Simulation summary

Calculations on interstitial O in amorphous In-Ga-Zn oxide (In:Ga:Zn = 1:3:6) (at a site where it rests at charge 0 as a peroxide ion, with O bonded to Ga at 1.92 Å, Zn at 2.23 Å, and O bonded to Ga at 1.92 Å, Ga at 1.94 Å) with r2SCAN (remark: a learned potential made the glass; not checked against measurements, and a related check on crystals missed; a single hole may be bound too weakly; one site in one model; a lower form of another sort isn't counted) yield a transition level below conduction band (0/-1) of 0.70 eV, a transition level below conduction band (-1/-2) of 1.49 eV, a transition level above valence band (0/-1) of 0.81 eV and a transition level above valence band (-1/-2) of 0.02 eV.
Calculations on an O atom (bonded to 3 Ga at 1.82 to 1.95 Å) (the higher in coupling of 2 such) in amorphous Ga-Zn oxide (Ga:Zn = 5:1) (defect-free, quenched sample 1) with HSE06 on r2SCAN geometries (remark: such values missed their lab check; a learned potential made the glass) yield a quadrupole coupling C_Q of ¹⁷O of 6.04 MHz.
Calculations on an excess Ta atom in non-crystalline Ta50C25N25 (largest-void insertion with ionic relaxation, mean of the per-site values) with PBEsol on r2SCAN geometries (remark: not checked against measurements; a learned potential made the glass; the glass settled further at some sites) yield a solution energy (against bulk Ta) of -0.66 eV.
With r2SCAN ΔSCF on r2SCAN+rVV10 geometries, we obtain for a C atom (bonded to H, 2 C and Mo; one of 6 alike) of intact adsorbed Mo(C6H6)2 on clean Mo(110) surface (0.89 nm⁻² coverage) (remark: its lab check passed, but had no case like this; partly dissociated, with a bond stretched by over 18%; at best metastable, as a reacted form is lower) a core-level C 1s binding energy (from the Fermi level, calibrated to one measured line) of 284.61 eV.